Calculated properties

According to HSE, a NbMoGe4(100) slab [C2/m] (12.5-Å-thick slab) has a calculated bandgap energy of 0.00 eV. At the GGA-PBEsol level, a MgCoO3(0001) slab [R-3] (13.5-Å-thick slab) shows a WF of 6.64 eV. According to MACE-MPA-0 (machine-learned potential), a neutral O interstitial defect (O_i) in Ti2CdC MAX phase (32-atom supercell, elemental reference states) has a defect formation enthalpy ΔHf of -3.79 eV. According to GGA-PBEsol, Ta3TiC2Sn2 [P3m1] has a DOS near EF (about ±0.4 eV) of 0.487 states/eV per atom. According to r²SCAN, PtAuBi2 [R-3m] has a cell length a of 4.045 Å and a c of 20.77 Å. At the GGA-PBEsol level, a neutral Nb-on-Ta antisite (site 2 of 2) in TaNbAsP [Pc] (32-atom cell) shows a calculated energy gap between occupied and unoccupied states of 0.000 eV. According to SevenNet-0 (machine-learned potential), AgCuGa2Te2Se2 [C2] has a K0 of 45 GPa. According to HISS, Mg4IrNiIn2 [P-6m2] has a DOS near EF (about ±0.4 eV) of 0.391 states/eV per atom.